Crystal & Case & Method & Remark & Si 2p3/2 binding energy (referenced to the Fermi level, calibrated to one measured line) [eV] & Si 2p3/2 relative binding energy (substrate line set to zero) [eV] \\
\hline
bare CoSi2(111), ending in a Si-Co-Si trilayer & surface Si atom (bonded to 3 Co and 2 Si, and to N of the adsorbate; level with the adsorbate-free surface's top heavy atom) beside reacted trisilylamine (split into H7NSi3 (on Co and Si), H (on Co) and H (on Co and Si)), coverage 0.91 per nm² & PBEsol ΔSCF on r²SCAN+rVV10 geometries & its lab check passed, but had no case like this; other products may be lower & 99.97 & 0.40 \\